Simulation summary

clean (001) face of TiSi2 in the C54 structure, O atom (in C6MoO5; bonded to C, and to Ti of the surface) of reacted Mo(CO)6 (split into C6MoO5 (on Si and Ti) and O (on Si and Ti)), adsorbed at a surface density of 0.64 × 10¹⁴ per cm² / r²SCAN ΔSCF on r²SCAN+rVV10 geometries (remark: not checked against measurements; the thin slab distorts; the surface is metastable, as it has a lower form; other products may be lower) / core-level shift (CLS) of O 1s, after addition of the surface's pre-adsorption work function, with respect to O bound to C in the free hexacarbonylmolybdenum(0) molecule -2.86 eV / initial-state part of the O 1s shift (relative to O bonded to C in gaseous hexacarbonylmolybdenum, after adding the adsorbate-free surface's work function) -0.67 eV / final-state (screening) part of the O 1s shift (relative to O bonded to C in gaseous hexacarbonylmolybdenum, after adding the adsorbate-free surface's work function) -2.19 eV